Simulation summary

DFT-PBEsol run on tetragonal Cd3Pt4Ga (No. 139) finished: B_0 = 176 GPa
WC run on trigonal MgHgZn2Se4 (No. 156) (remark: doubtful: it includes the strain energy of another functional's geometry) finished: enthalpy of formation = -0.68 eV atom⁻¹
vdW-DF3-opt1 run on tetragonal ZrGaAl2 (No. 139), under 15 GPa pressure finished: theoretical energy band gap = 0.00 eV
LDA (VWN) run on cubic Mg4Sc3Ag (No. 229) (remark: doubtful: it includes the strain energy of another functional's geometry) finished: energy relative to the composition-weighted average of MgSc and MgAg in their Pm-3m forms = 58.15 meV/atom
DFT-HSE06 run on rhombohedral RbSnSb (No. 160) finished: theoretical direct band gap = 0.736 eV, m_h* (harmonic average over directions) = 0.264 m_0
DFT-HSE06 run on trigonal ordered GeS1.25Te0.75 (No. 156) (remark: doubtful: it includes the strain energy of another functional's geometry) finished: enthalpy of formation = -0.03 eV atom⁻¹
PBEsol0 run on rhombohedral RbCd2BO3Br2 (No. 155) finished: theoretical energy band gap = 4.78 eV
SevenNet-0 (machine-learned potential) run on tetragonal ordered K1.5Na0.5S (No. 115) finished: wavenumber of the lowest-lying optical phonon at the Brillouin zone centre (negative if imaginary) = 51.04 cm^-1
GW (G₀W₀@r2SCAN) run on PbZn4Te5 (Imm2), on the lattice of HgZn4Te5 finished: theoretical direct band gap = 2.059 eV
SevenNet-l3i5 (machine-learned potential) run on tetragonal Ta3W2Ni (No. 123) finished: enthalpy of formation = -0.17 eV atom⁻¹
r2SCAN+rVV10 run on cubic TiPtCuAl (No. 216) finished: enthalpy of formation = -0.77 eV atom⁻¹
MACE-MPA-0 (machine-learned potential) run on monoclinic Ge6S2Se3Te (No. 10) finished: B_0 = 61 GPa